Simulation summary

formula	symmetry	case	theory	remark	ΔE_sub [eV]
AlCu4Hf	F-43m, no. 216	Ag(Cu) defect, substitution level 1/16	SCAN	doubtful: it includes the strain energy of another functional's geometry	0.8
O4SiZn2-V	-	Se(O) defect (site 1 of 4), substitution level 1/16	LDA	doubtful: it includes the strain energy of another functional's geometry	6.3
NaCl-type CdSe	-	Sb(Cd) defect, substitution level 1/16	PBEsol	-	-0.1
La2O6PbTi	R3, no. 146	Bi(Pb) defect, substitution level 1/4	PET-OMat-S (machine-learned potential)	-	0.6
B2Nb3	P4/mbm, no. 127	Y(Nb) defect (6-fold site), substitution level 1/18	PET-OMat-S (machine-learned potential)	-	2.2
pyrochlore KNbO3	-	Zr(Nb) defect, substitution level 1/8	PBEsol	-	0.8
MgZn3Te4	Amm2	Cu substituting for Zn (site 2 of 2), 1 in 12	r2SCAN+D3(BJ)	-	1.5
CMoNTa	P-3m1, no. 164	B(C) defect, substitution level 1/8	r2SCAN-L	doubtful: it includes the strain energy of another functional's geometry	0.5
rutile-like C4CoN6	-	Fe(Co) defect, substitution level 1/4	PET-OMat-S (machine-learned potential)	-	-0.3
Sc3Ir2Ga3	P31m	Hf substituting for Sc, 1 in 9	PBEsol	-	0.0
Hf2Ge	I4/mcm	Sb substituting for Hf, 1 in 16	vdW-DF3-opt2	doubtful: it includes the strain energy of another functional's geometry	1.9
BaLiSb	P6_3/mmc, no. 194	Zn(Li) defect, substitution level 1/8	HSE06	doubtful: it includes the strain energy of another functional's geometry	1.3
I6RuZr	P31m, no. 157	Y(Zr) defect, substitution level 1/6	r2SCAN+D3(BJ)	-	-0.7
AgF6Na2Tl	R3, no. 146	In(Tl) defect, substitution level 1/4	PBEsol	-	-2.8
FeGaIrTi	F-43m, no. 216	Ru(Ir) defect, substitution level 1/8	PBEsol	-	0.4
AlGa3P3Sb	Amm2, no. 38	Ti(Al) defect, substitution level 1/4	HSE06	-	0.7